{"formula": "anti-rutile Ti2N", "case": "-1.5% strain applied along the [100] axis", "xc": "GFN1-xTB (tight binding)", "lowest optical phonon frequency at Γ (imaginary shown as negative) [cm^-1]": 140.6}
{"formula": "ordered Sn0.5Ge0.5O2", "sg": "P21/c", "case": "(001)-plane biaxial strain: +1%", "xc": "PET-OMat-S (machine-learned potential)", "ΔE vs. the undeformed cell [meV per atom]": 1.976, "average of the two in-plane principal stresses (tension taken as positive) [GPa]": 2.792}
{"formula": "Fe2SbPSe6", "case": "sheet", "xc": "r2SCAN", "remark": "doubtful", "electron affinity (EA) [eV]": 3.96}
{"formula": "W4S3Se4Te", "sg": "P3m1", "case": "pressure: 1 GPa", "xc": "rev-vdW-DF2", "cell volume per atom [Å³ per atom]": 19.7}
{"formula": "AlZn2Zr", "sg": "P4/mmm", "case": "keeping the ZrZn2Ga lattice", "xc": "PBEsol", "C13 [GPa]": 70.52, "C33 [GPa]": 192.0, "C44 [GPa]": 84.80, "Poisson's ratio ν_H in the Hill approximation": 0.230, "longitudinal wave velocity of the polycrystalline aggregate [km s⁻¹]": 5.827, "transverse elastic wave velocity in the polycrystal [km s⁻¹]": 3.451}
{"formula": "NbTiV2O8", "sg": "Imm2", "xc": "MACE-MPA-0 (machine-learned potential)", "remark": "without LO-TO splitting", "highest-frequency Γ mode without LO–TO splitting [cm^-1]": 728}
{"formula": "TiSi", "sg": "Cmmm", "case": "(001)-plane biaxial strain: +1.5%", "xc": "r2SCAN", "remark": "doubtful", "ΔE vs. the undeformed cell [meV per atom]": 3.806}
{"formula": "SnZnN2", "sg": "R3m", "case": "(0001)-plane biaxial strain: -1%", "xc": "LDA", "ΔE vs. the undeformed cell [meV per atom]": 3.036, "average of the two in-plane principal stresses (tension taken as positive) [GPa]": -3.665}
{"formula": "Rb2TaNbS6", "sg": "Fm-3m", "xc": "PET-MAD-S 1.6+D3(BJ) (machine-learned potential)", "cell volume per atom [Å³ per atom]": 22.9}
{"formula": "ZrFe2SrO6", "sg": "P4/mmm", "case": "pressure: 12 GPa", "xc": "MACE-MPA-0 (machine-learned potential)", "cell volume per atom [Å³ per atom]": 11.0}
{"formula": "CuTi", "sg": "P-6m2", "case": "pressure: 7.5 GPa", "xc": "revPBE", "calculated band gap [eV]": 0.00}
{"formula": "Bi2Te2Se", "case": "sheet, biaxially strained in plane by +1.6%", "xc": "LDA", "orientationally averaged effective hole mass (harmonic average) [mₑ]": 0.521, "ΔE vs. the undeformed cell [meV per atom]": 3.380, "mean normal membrane stress (tension positive) [N/m]": 1.227}
{"formula": "AlGaB2N4", "sg": "Amm2", "xc": "SevenNet-l3i5+D3(BJ) (machine-learned potential)", "enthalpy of formation [eV atom⁻¹]": -0.88}
{"formula": "Mo2W2S5Se3", "case": "sheet, in-plane uniaxial ε = +1.2%, ⊥ shortest lattice translation", "xc": "GFN1-xTB (tight binding)", "calculated band gap [eV]": 1.60}
{"formula": "ferroelectric LiNbO3", "sg": "R3c", "case": "+2.25% shear strain between [1-100] and [0001]", "xc": "PBE", "ΔE vs. the undeformed cell [meV per atom]": 0.797, "shear stress component [GPa]": 1.046, "orientationally averaged effective hole mass (harmonic average) [mₑ]": 2.323}
{"formula": "Hf4Zn3SnO12", "sg": "Im-3", "xc": "PBEsol", "C44 [GPa]": 68.50, "Poisson's ratio ν_H in the Hill approximation": 0.315, "longitudinal wave velocity of the polycrystalline aggregate [km s⁻¹]": 6.088, "transverse elastic wave velocity in the polycrystal [km s⁻¹]": 3.164, "Debye temperature (elastic) [K]": 463.5}
{"formula": "IrCo2Si6", "sg": "Immm", "xc": "PET-OMat-S (machine-learned potential)", "Hill-averaged shear modulus G_H [GPa]": 54.56, "Young's modulus (Voigt–Reuss–Hill average) [GPa]": 148.6}
{"formula": "TiNa2F6", "sg": "P-3m1", "xc": "PBEsol", "calculated band gap [eV]": 4.78}
{"formula": "Mo3WS3Se5", "sg": "P3m1", "case": "under biaxial strain of -3.6% in the (0001) plane, other dimensions fixed", "xc": "PBE+D3(BJ)", "remark": "doubtful: the gap is so narrow that the bands may be inverted", "orientationally averaged effective hole mass (harmonic average) [mₑ]": 1.393}
{"formula": "ordered Zr0.5Ti0.5N", "sg": "P4/mmm", "case": "under biaxial strain of +1% in the (110) plane, other dimensions fixed", "xc": "SevenNet-l3i5 (machine-learned potential)", "ΔE vs. the undeformed cell [meV per atom]": 4.446, "average of the two in-plane principal stresses (tension taken as positive) [GPa]": 6.268}
{"formula": "RhNiMo6", "sg": "Pm-3", "case": "(110)-plane biaxial strain: +2%", "xc": "PBE", "cell volume per atom [Å³ per atom]": 15.3}
{"formula": "ErFeNiSi2", "sg": "I-4m2", "xc": "PBE", "enthalpy of formation [eV atom⁻¹]": -0.68}
{"formula": "K5AgTe3", "sg": "P-62m", "xc": "HSE06@PBE", "calculated band gap [eV]": 1.89}
{"formula": "Ti3TaSi3Ge", "sg": "Pmm2", "case": "(001)-plane biaxial strain: +2.4%", "xc": "PBEsol", "calculated band gap [eV]": 0.00}
{"formula": "ordered KCl0.5Br0.5", "sg": "R-3m", "xc": "r²SCAN+rVV10", "calculated minimum direct energy gap [eV]": 5.194}
{"formula": "ordered Sn0.5Si0.5Se2", "sg": "Cmmm", "xc": "PBEsol", "density of states within about 0.2 eV of the Fermi energy [states/eV per atom]": 0.308}
{"formula": "CrSr2GeO6", "sg": "Fm-3m", "case": "keeping the Sr2CrSnO6 lattice", "xc": "LDA", "calculated band gap [eV]": 0.00}
{"formula": "Fe7Ni", "sg": "C2/m", "xc": "PET-OMat-S (machine-learned potential)", "lowest optical phonon frequency at Γ (imaginary shown as negative) [cm^-1]": 115.9}
{"formula": "CrHf3C2N2", "sg": "P4mm", "xc": "MACE-MPA-0 (machine-learned potential)", "lowest optical phonon frequency at Γ (imaginary shown as negative) [cm^-1]": 46.51}
{"formula": "CoMgO2", "sg": "P3m1", "xc": "rigid-ion Morse (force field)", "remark": "not the ground state", "lowest optical phonon frequency at Γ (imaginary shown as negative) [cm^-1]": 89.04}
{"formula": "GaLuO3", "sg": "P63/mmc", "case": "ε = -3.6% along [1-100], all other strain components zero", "xc": "PBE", "calculated minimum direct energy gap [eV]": 2.870}
{"formula": "Mo2ZrO8", "case": "sheet, biaxially strained in plane by +1%", "xc": "PBE+D2", "calculated band gap [eV]": 3.29}